DFT results

1. uncovered (0001) face of cobalt, C atom (bonded to 3 H, and to 2 Co of the surface) of intact adsorbed AlMe2Cl, at a coverage of 1.19/nm²: r²SCAN ΔSCF on r²SCAN+rVV10 geometries (remark: not checked against measurements; partly dissociated, with a bond stretched by over 18%; at best metastable, as a reacted form is lower) core-level C 1s binding-energy shift (relative to C bonded to 3 H and Al in gaseous AlMe2Cl, after adding the adsorbate-free surface's work function) -0.92 eV, initial-state part of the C 1s shift (relative to C bonded to 3 H and Al in gaseous AlMe2Cl, after adding the adsorbate-free surface's work function) 2.28 eV, final-state (screening) part of the C 1s shift (relative to C bonded to 3 H and Al in gaseous AlMe2Cl, after adding the adsorbate-free surface's work function) -3.20 eV
2. reaction Ni(CH2CHCH2)(Cp)* → Ni(CH2CHCH2)* + (Cp)* on Al/Ni-terminated NiAl(110) precovered with 2.1 CH3CH(CH2)CH3 per nm², 0.94 nm² of surface per periodic cell: rev-vdW-DF2 (remark: this method missed its lab check on clean surfaces' barriers; DFT didn't follow the whole path; the clean surface's value is doubtful; it binds differently on the clean surface) energy of the transition state less that on the clean surface, both relative to the gas -0.53 eV
3. monoclinic ZrO2 [P21/c], zirconium self-interstitial, spin state with total moment 0 μB for defect charge 0 and 1 μB for defect charge -1, metastable form of the defect at charge 0: HISS (remark: a lower electronic state was found; such values missed their lab check) relaxation energy (charge 0, from the geometry of charge -1) 0.74 eV
4. amorphous InGaZnO4 generated with a cooling rate of 3 K/ps, Ga atom (bonded to 5 O; 3.66 Å from the defect) at an O vacancy holding one H (charge -1; as H on metal; the missing O was bonded to 2 Ga and 2 Zn; nearest metals Ga at 1.6 Å, Zn at 1.7 Å, Zn at 2.0 Å, Ga at 2.5 Å and Zn at 3.4 Å): HSE06 on r²SCAN geometries (remark: such values missed their lab check; a learned potential made the glass; it may ionize in a larger cell; metals trap two of the electrons, and in HSE06 such forms are almost never as stable as charge +1) quadrupole coupling C_Q of ⁷¹Ga 6.0 MHz